DFT results

Task: estimate the r2SCAN + spin-orbit coupling result for holes in alpha-GeSe (Pnma) (remark: The undoped crystal's own electrons and holes change the coefficient by 10 μV/K or more up to 10¹⁸ per cm³ at 900 K, and the second set's often at heavier doping and lower temperature too. Those values hang on the gap, and on giving electrons and holes the same relaxation time. r2SCAN usually makes a gap too narrow. HSE06 gives these bands a gap of 1.34 eV).
Answer: highest power factor over relaxation time (with a coefficient of at least 100 microvolt per K, 300 K) 11 ×10¹⁰ W/(m K² s)

Q: What does HSE06 + spin-orbit coupling give for electrons in the conduction band of cubic perovskite PbRbCl3?
A: The highest power factor over relaxation time (300 K) is 1.7 ×10¹⁰ W/(m K² s), the highest power factor over relaxation time (600 K) is 4.8 ×10¹⁰ W/(m K² s) and the highest power factor over relaxation time (900 K) is 9.8 ×10¹⁰ W/(m K² s).